Calculated properties

| formula | space group | method | result |
|---|---|---|---|
| Rb<sub>2</sub>CdO<sub>2</sub> | No. 60 | r2SCAN+rVV10 | D<sub>calc</sub> 5.06 g/cm³; E<sub>compound</sub> − E<sub>competing</sub> phases -20 meV/atom; atomization energy per atom 3.03 eV atom⁻¹ |
| Ti<sub>4</sub>Nb<sub>4</sub>Re<sub>4</sub>Hg<sub>3</sub> | No. 139 | r²SCAN | D<sub>calc</sub> 12.29 g/cm³; E<sub>compound</sub> − E<sub>competing</sub> phases 21 meV/atom; atomization energy per atom 5.34 eV atom⁻¹; D(E<sub>F</sub>) 0.43 per eV per atom |
| LiY2SbO6 | P21/c | r²SCAN | D<sub>calc</sub> 5.66 g/cm³; atomization energy per atom 5.83 eV atom⁻¹ |
| MnTcO<sub>5</sub> | No. 82 | r²SCAN | D<sub>calc</sub> 4.26 g/cm³; E<sub>compound</sub> − E<sub>competing</sub> phases 77 meV/atom; atomization energy per atom 5.02 eV atom⁻¹ |